DFT results

When CoBi2O6 (P-31m) is calculated with r2SCAN meta-GGA, the elastic constant C13 is 85.25 GPa, the elastic constant C33 is 139.9 GPa, the elastic constant C44 is 56.56 GPa, the largest spin moment on one atom is 2.729 μB, the Poisson's ratio (Hill average) is 0.348 and the longitudinal speed of sound in a polycrystal is 4.746 km/s.